Formula; Symmetry; System; Method; Remark; Result
rocksalt TiN; Fm3̄m, No. 225; neutral interstitial O atom (Oᵢ), 32-atom simulation cell; PBE+rVV10L; doubtful: the k-mesh, or the interpolation on it, may be too coarse; electronic DOS in a window of about ±0.4 eV centered on the Fermi energy 0.415 states/eV per atom
(112̄0)-oriented Ge₅Si₂C surface; P3m1, No. 156; thickness t = 3.8 Å; PBEsol; -; electron affinity 4.33 eV